At the a collision-limit estimate on ωB97M(2)//PBE0-D3(BJ) level, the gas-phase reaction PH2(tBu) → PH2 + tBu (remark: not checked against measurements) shows an upper limit of log10 k∞ (k∞ in s⁻¹) at 200 °C of -11.9, an upper limit of log10 k∞ (k∞ in s⁻¹) at 300 °C of -6.4 and an upper limit of log10 k∞ (k∞ in s⁻¹) at 400 °C of -2.7.
According to r2SCAN+rVV10 on rescaled rev-vdW-DF2 geometries, Ni in place of one W atom in the top plane of the W(110) surface (remark: the same calculation in rev-vdW-DF2 missed its lab check on pure metals) has a substitution energy relative to bulk W and ferromagnetic bulk Ni of 0.24 eV and an impurity segregation energy, E(this site) − E(same site type 4.4 Å deep) of -1.05 eV.
According to RPBE on rescaled r2SCAN geometries, a free-standing 0.84 nm thick (110) film of RhAl in Pm-3m (4 atomic layers) (remark: not checked against measurements) has an energy per atom relative to the bulk crystal at 0 K of 0.334 eV/atom and a surface excess energy based on nominal area at 0 K of 1.66 J/m^2.
At the r2SCAN-D4/SMD//B3LYP-D4 level, the aqueous cleavage of the Ga-O bond of Ga(OH)2(H2O)-OZn(OH)(H2O)2 (a cluster model of an oxide of In, Ga, Zn or Sn, such as IGZO or ITO) by H2O2 (keeping its O-O bond) (3 further explicit waters, etchant at 1 mol/L, a path on which the metal first binds the new group) (remark: this method missed its lab check; the metal has fewer neighbors than in many solids, so may react far more easily than its film; the metal may hold too few waters; ωB97M-V's barriers on metals are below measured ones; forms with a further bridge, which can be much lower, were left out) shows an activation free energy at 25 °C (largest rise from the reactants or any earlier minimum) of 50.7 kJ/mol and a log10 of the per-bond transition state theory rate in s⁻¹ at 25 °C in 1 M etchant of 3.9.